Simulation summary

wurtzite InAs (P63mc), neutral In vacancy, under -3% of biaxial strain in the (0001) plane, 36-atom cell, In-rich
functional: DFT-PBE
remark: doubtful
defect formation energy: 2.52 eV

Ge₂STe (R3m), neutral germanium-on-tellurium antisite defect, 28-atom supercell, referenced to the pure elements
functional: DFT-r2SCAN
remark: doubtful: it includes the strain energy of another functional's geometry
defect formation energy: 1.61 eV

WMoSe₃Te (P3m1), neutral selenium-on-tellurium antisite defect, 24-atom supercell, referenced to the pure elements
functional: SevenNet-0+D3(BJ) (machine-learned potential)
defect formation energy: -0.86 eV

ZrGeSb (P4/nmm), neutral germanium-site vacancy, 24-atom supercell, referenced to the pure elements
functional: PET-OMAD-S (machine-learned potential)
defect formation energy: 2.29 eV

Ga₄TeSe₃ (P3m1), neutral selenium-site vacancy (site 3 of 3), 32-atom supercell, referenced to the pure elements
functional: PET-OMat-S (machine-learned potential)
remark: doubtful: it includes the strain energy of another functional's geometry
defect formation energy: 2.86 eV

GaAlP₂ (R3m), neutral gallium-on-aluminum antisite defect, 28-atom supercell, referenced to the pure elements
functional: DFT-r2SCAN
defect formation energy: 0.14 eV

MgZn₅O₆ (P3m1), neutral lithium interstitial defect, 36-atom supercell, referenced to the pure elements
functional: DFT-PBE
defect formation energy: -0.04 eV

Ni3Sn (Pmmn), neutral Ni vacancy (site 2 of 2), 32-atom cell, Sn-rich
functional: DFT-PBEsol
defect formation energy: 0.50 eV

Al2SeS (P-6m2), neutral Al-on-Se antisite, 32-atom cell, from the pure elements
functional: r2SCAN+D3(BJ)
remark: doubtful: it includes the strain energy of another functional's geometry
defect formation energy: 4.72 eV

Sn₃GeO₈ (Cmmm), neutral oxygen-site vacancy (site 1 of 3), 48-atom supercell, referenced to the pure elements
functional: MACE-MPA-0 (machine-learned potential)
defect formation energy: 4.37 eV

Ti₃Ta₃Al₂C₄ (P-3m1), neutral titanium self-interstitial, 48-atom supercell, referenced to the pure elements
functional: MACE-MPA-0 (machine-learned potential)
defect formation energy: 2.57 eV

InGa₅As₆ (P1), neutral arsenic-site vacancy (site 4 of 6), 24-atom supercell, referenced to the pure elements
functional: MS2
remark: doubtful: it includes the strain energy of another functional's geometry
defect formation energy: 3.42 eV

MnO (R-3m), neutral Mn vacancy, 28-atom cell, Mn-rich
functional: DFT-PBEsol
defect formation energy: -0.19 eV

ilmenite-type MnSnO₃ (R-3), neutral tin-on-manganese antisite defect, 40-atom supercell, referenced to the pure elements
functional: DFT-PBE
defect formation energy: 1.43 eV

Cd₆TeS₃Se₂ (Cm), neutral selenium-site vacancy (site 1 of 2), 36-atom supercell, referenced to the pure elements
functional: DFT-r2SCAN
defect formation energy: 2.68 eV

MnBi2Se2Te2 (P1), neutral Te interstitial, 28-atom cell, from the pure elements
functional: PET-OMat-S (machine-learned potential)
remark: doubtful: it includes the strain energy of another functional's geometry
defect formation energy: 1.77 eV

CuPt-ordered InGaAs2 (R3m), neutral In-on-Ga antisite, 28-atom cell, from the pure elements
functional: DFT (LDA)
remark: doubtful: it includes the strain energy of another functional's geometry
defect formation energy: -0.01 eV

SiGe₇ (Pmm2), neutral germanium-site vacancy (site 5 of 5), Si-rich limit, 32-atom supercell
functional: DFT-PBE
defect formation energy: 3.03 eV

NiFe (R-3m), neutral iron-site vacancy, Ni-rich limit, 32-atom supercell
functional: DFT-PBE
defect formation energy: 1.73 eV

Hf3CN2 (P-3m1), neutral Hf vacancy (next to 6 N), 24-atom cell, from the pure elements
functional: PET-OMat-S (machine-learned potential)
defect formation energy: 2.69 eV

Sb₂SeTe₂ (R3m), neutral selenium-site vacancy, 35-atom supercell, referenced to the pure elements
functional: SevenNet-0+D3(BJ) (machine-learned potential)
defect formation energy: 1.17 eV

InGa₄AlN₆ (P3m1), neutral aluminum-on-gallium antisite defect (site 1 of 4), 36-atom supercell, referenced to the pure elements
functional: PET-OMat-S (machine-learned potential)
defect formation energy: -1.83 eV

SnGeSi14 (P-42m), neutral Ge interstitial, 32-atom cell, from the pure elements
functional: DFT-r2SCAN
remark: doubtful: it includes the strain energy of another functional's geometry
defect formation energy: 4.04 eV

delta-MoN (P6₃mc), neutral molybdenum-site vacancy (site 1 of 2), Mo-rich limit, 32-atom supercell
functional: MACE-MPA-0 (machine-learned potential)
defect formation energy: 0.97 eV

Al₂CS (Cm), neutral aluminum-site vacancy (3-fold site), -1.6% biaxial epitaxial strain on (11-20) (ordered-phase indexing), 32-atom simulation cell, elemental phases as reference
functional: SevenNet-l3i5+D3(BJ) (machine-learned potential)
defect formation energy: 6.67 eV

Nb₃Ga₂ (P4/mbm), neutral niobium-site vacancy (4-fold site), Ga-rich limit, 30-atom supercell
functional: MACE-MPA-0 (machine-learned potential)
defect formation energy: 2.21 eV

Ti₂NbAlC₂ (P3m1), neutral niobium-on-titanium antisite defect (site 4 of 4), 48-atom supercell, referenced to the pure elements
functional: DFT-PBE
defect formation energy: 0.44 eV

GeSi₃ (R3m), neutral silicon-on-germanium antisite defect, Si-rich limit, 28-atom supercell
functional: DFT-r2SCAN
remark: doubtful: it includes the strain energy of another functional's geometry
defect formation energy: 0.04 eV

Ni4AuCuSn2 (R-3m), neutral Au vacancy, 32-atom cell, from the pure elements
functional: DFT-PBE
remark: doubtful: it includes the strain energy of another functional's geometry
defect formation energy: 0.62 eV

W₂Mo₂SSe₇ (P3m1), neutral sulfur-on-tungsten antisite defect (next to 3 S and 3 Se), 36-atom supercell, referenced to the pure elements
functional: r2SCAN+D3(BJ)
defect formation energy: 5.00 eV

Ti₂TaWN₂ (P4mm), neutral nitrogen-site vacancy (next to 4 Ta, 1 Ti and 1 W), 24-atom supercell, referenced to the pure elements
functional: PET-OMAD-S (machine-learned potential)
defect formation energy: 2.54 eV

In3P2As (P3m1), neutral In vacancy (next to 3 As and 1 P), 24-atom cell, from the pure elements
functional: DFT-PBE
remark: doubtful
defect formation energy: 3.23 eV